DFT results

According to RPBE, P$_{\mathrm{Se}}$ in 2H-WSe$_{2}$ (2H phase, experimental lattice constants, charge state -1, C_3v symmetry) has an average distance between the defect P atom and 3 neighboring W atoms of 2.451 Å.